{"formula": "BiGaO3", "sg": "Cm", "xc": "revM06", "calculated smallest direct gap [eV]": 6.050}
{"formula": "Cu2HgTiS4", "sg": "I-42m", "xc": "DD-RSH-CAM+SOC", "calculated smallest direct gap [eV]": 1.835}
{"formula": "ZrRuFeSn", "sg": "F-43m", "xc": "DFT-HSE06", "calculated smallest direct gap [eV]": 1.297}
{"formula": "ordered Cd0.6Zn0.4S", "sg": "R3m", "xc": "DFT-HSE06", "calculated smallest direct gap [eV]": 2.322}
{"formula": "Al5PBi2Sb2", "sg": "Imm2", "xc": "r2SCANh", "calculated smallest direct gap [eV]": 1.256}
{"formula": "Cs2Rb2OAt2", "sg": "I4/mmm", "xc": "PBE0", "calculated smallest direct gap [eV]": 2.722, "Hill-averaged shear modulus G_H [GPa]": 4.26, "aggregate Young's modulus Y (VRH) [GPa]": 11.12, "c11 [GPa]": 19.96, "c12 [GPa]": 6.74, "c13 [GPa]": 4.09}
{"formula": "ordered Cd0.5Zn0.5Se0.5Te0.5", "sg": "P3m1", "case": "-4.5% biaxial strain in (0001), no Poisson relaxation", "xc": "DFT-HSE06", "calculated smallest direct gap [eV]": 1.056, "strain energy per atom [meV/atom]": 43.15, "mean in-plane normal stress in the tension-positive convention [GPa]": -5.825}
{"formula": "NaHgSbS4", "sg": "I-4", "xc": "DD-RSH-CAM", "calculated smallest direct gap [eV]": 3.457}